Hf3Zr3Ge2N [P-31m], m/n superlattice, m = 2, n = 2 by PET-MAD-S 1.6 (machine-learned potential) -> C44 45.47 GPa, ν (Hill average) 0.299, polycrystalline longitudinal sound velocity 4.369 km/s, polycrystalline transverse sound velocity 2.339 km/s, Θ_D (elastic) 286.0 K
Ca2PtRhSi2 [P21/m], 2 + 2 superlattice by r2SCAN meta-GGA -> density of electronic states g(E) within roughly 0.4 eV on either side of the Fermi level 0.514 states/eV per atom
BeMgCdSSe2 [Pmm2], m/n superlattice, m = 1, n = 1 by DFT-LDA (remark: doubtful: it includes the strain energy of another functional's geometry) -> ΔE_f -0.87 eV/atom
LaCuAu2 [Cmcm] by r2SCAN meta-GGA -> unit-cell parameter a 6.750 Å, lattice constant b 11.32 Å, unit cell dimension c 4.518 Å, crystal density 11.48 g/cc, average nearest-neighbor distance 2.827 Å, mean bond length at the Au site for 10-fold coordination 2.974 Å
Ir3Si2 [P-3m1] by GGA-PBEsol -> ΔE_f -0.65 eV/atom
ordered Ir2Si0.5Ge0.5 [Pmc2_1], m/n superlattice, m = 1, n = 1 by MS1 (remark: doubtful: it includes the strain energy of another functional's geometry) -> ΔE_f -0.23 eV/atom
BaSrSe4Te2 [P-4], m/n superlattice, m = 1, n = 1 by MACE-MPA-0 (machine-learned potential) -> bulk elastic modulus 29 GPa
Na2SrCaSb2 [P-4m2], m/n superlattice, m = 1, n = 1 by HSE06 hybrid DFT -> computed bandgap energy 2.23 eV
NbVC2 [Pmmn], m/n superlattice, m = 2, n = 2 by r2SCAN meta-GGA -> ΔE_f -0.59 eV/atom
γ-TiAl by r2SCAN meta-GGA -> C33 183.2 GPa, C44 124.2 GPa, ν (Hill average) 0.237, polycrystalline longitudinal sound velocity 7.610 km/s, polycrystalline transverse sound velocity 4.468 km/s, Θ_D (elastic) 584.5 K; vs expt.: TiAl (γ, P4/mmm): Poisson's ratio 0.238
Y5C [R-3m] by SevenNet-0 (machine-learned potential) -> G_H 12.43 GPa, polycrystalline Young's modulus (Hill) 34.31 GPa, C11 72.11 GPa, C12 38.09 GPa, C13 38.55 GPa, C33 57.02 GPa
FeCoZnSi [Pmma], m/n superlattice, m = 2, n = 2 by PET-OMat-S (machine-learned potential) -> volume per atom 11.3 A^3/atom
rutile VO2 by optB86b-vdW+SOC -> density of electronic states g(E) within roughly 0.4 eV on either side of the Fermi level 0.567 states/eV per atom, highest spin magnetic moment among all atomic sites 1.025 μ_B, max. abs. orbital moment on a single atom 0.023 μ_B
Sc3TiNiPt [Pmma], m/n superlattice, m = 2, n = 2 by GGA-PBEsol -> density of electronic states g(E) within roughly 0.4 eV on either side of the Fermi level 0.963 states/eV per atom
Sc8FeRuCo2 [P21212], 2 + 2 superlattice by OFR2 (remark: doubtful: it includes the strain energy of another functional's geometry) -> ΔE_f -0.23 eV/atom
Fe2CoPdNi4 [P4/mmm], m/n superlattice, m = 1, n = 1 by r2SCAN meta-GGA -> density of electronic states g(E) within roughly 0.4 eV on either side of the Fermi level 0.550 states/eV per atom, spin polarisation of the electronic states near the Fermi level -51.82 %, highest spin magnetic moment among all atomic sites 3.174 μ_B
MnVRh2 [P4/mmm], m/n superlattice, m = 3, n = 3 by MACE-MPA-0 (machine-learned potential) (remark: not the ground state) -> volume per atom 13.9 A^3/atom
V10PtRh [Pmmm], m/n superlattice, m = 1, n = 1 by DFT-LDA -> density of electronic states g(E) within roughly 0.4 eV on either side of the Fermi level 0.885 states/eV per atom
BaPtGaSnGe [Amm2], m/n superlattice, m = 2, n = 2 by MACE-MPA-0 (machine-learned potential) -> ΔE_f -0.67 eV/atom
orthorhombic LaTaO4 by HSE06 hybrid DFT -> computed bandgap energy 4.98 eV
antifluorite Mg2C by DFT-LDA -> bulk elastic modulus 103 GPa; vs expt.: bulk modulus 87 GPa (cubic)
Cu6TiIn [Pmm2], m/n superlattice, m = 1, n = 1 by r2SCAN meta-GGA -> volume per atom 13.2 A^3/atom
Hf2ZrTaW4Si4 [Aem2], m/n superlattice, m = 2, n = 2 by GGA-PBEsol -> ΔE_f -0.45 eV/atom
ordered TaMo1.5W1.5 [Pmmm], m/n superlattice, m = 1, n = 1 by SCAN (remark: doubtful: it includes the strain energy of another functional's geometry) -> ΔE_f -0.10 eV/atom
MnVFeSi [Pmm2], 4 + 4 superlattice by GGA-PBEsol (remark: doubtful) -> density of electronic states g(E) within roughly 0.4 eV on either side of the Fermi level 1.025 states/eV per atom, spin polarisation of the electronic states near the Fermi level 10.16 %, highest spin magnetic moment among all atomic sites 2.132 μ_B
CrIr [Pmma] by optB88-vdW -> density of electronic states g(E) within roughly 0.4 eV on either side of the Fermi level 0.953 states/eV per atom
K2AlRhSeS3 [Cm], 2 + 2 superlattice by r2SCAN meta-GGA -> volume per atom 21.1 A^3/atom
ordered Ta0.5Nb0.5As2 [P2/m], m/n superlattice, m = 1, n = 1 by LAK -> ΔE_f -0.47 eV/atom
NbWC2 [Pmm2], m/n superlattice, m = 3, n = 3 by mBEEF -> density of electronic states g(E) within roughly 0.4 eV on either side of the Fermi level 0.501 states/eV per atom
SnPbTe2 [P-6m2], m/n superlattice, m = 2, n = 2 by DFT-LDA -> density of electronic states g(E) within roughly 0.4 eV on either side of the Fermi level 0.158 states/eV per atom
KNbO3 [Amm2] by HSE06 hybrid DFT -> conduction-band effective mass 0.53 m_0
MoPd2 [I4/mmm] by WC -> density of electronic states g(E) within roughly 0.4 eV on either side of the Fermi level 0.763 states/eV per atom